Simulation summary

Co4Cu3MgO12 (space group Im-3); r2SCAN+U; unscreened intraband plasma energy 1.49 eV; lowest bare plasma energy over all polarisations 1.43 eV; solar absorptivity of the opaque material 69 %; visible light transmittance of a 10 nm film 42 %; average interband contribution to Im(ε) in the 800–2500 nm range 2.0
Ir5NiRh4 (space group P4/mmm); DFT-r2SCAN; unscreened intraband plasma energy 8.33 eV; lowest bare plasma energy over all polarisations 7.44 eV; LSPR quality factor −ε′/ε″ (λ = 633 nm) 0.83; solar absorptivity of the opaque material 19 %; visible light transmittance of a 10 nm film 9 %; spectral extent of optical hyperbolicity 0.00 eV
MoNiIr2 (space group I4/mmm); DFT-r2SCAN; unscreened intraband plasma energy 5.49 eV; solar absorptivity of the opaque material 33 %; visible light transmittance of a 10 nm film 9 %; spectral extent of optical hyperbolicity 0.00 eV; average interband contribution to Im(ε) in the 800–2500 nm range 53
Y2B5 (space group C2/c); DFT-r2SCAN; unscreened intraband plasma energy 2.05 eV; lowest bare plasma energy over all polarisations 1.91 eV; lowest plasmon frequency 17.87 eV; solar absorptivity of the opaque material 52 %; visible light transmittance of a 10 nm film 32 %; spectral extent of optical hyperbolicity 0.00 eV